When Zr5PtFe4 in #123 (FM ordering) is calculated with rMS-RPBEl, the theoretical band gap is 0.00 eV.
We ran OFR2 on TiRuNi3Si3 in #38 and found that its theoretical band gap is 0.00 eV.
Measurements on GaInO3 (β-Ga2O3 type, C2/m) find a band gap of 3.3 eV (approximate). When GaInO3 in #10 is calculated with DD-RSH-CAM, the theoretical band gap is 3.79 eV.
We ran HSE06 on Y2Ir6B in #225 ((001) biaxial strain, ε = -1%) and found that its theoretical band gap is 0.00 eV.